Simulation summary

With MACE-MPA-0 (machine-learned potential), we obtain for orthorhombic Cu$_2$Mn (space group Cmcm, no. 63) a polycrystalline shear modulus in the Voigt-Reuss-Hill approximation of 44.38 GPa, an E$_{VRH}$ of 118.8 GPa, a highest Γ-point phonon frequency of the simulation cell of 225.2 cm-1, a VRH Poisson's ratio of 0.338, a longitudinal sound velocity v$_l$ (polycrystalline) of 4.803 km/s and a polycrystalline transverse sound velocity of 2.377 km/s.

Calculations on orthorhombic ReTiV$_2$S$_8$ (space group Pmm2, no. 25) with r2SCAN+D3(BJ) yield a magnetic moment per atom of 0.10 μ_B/atom.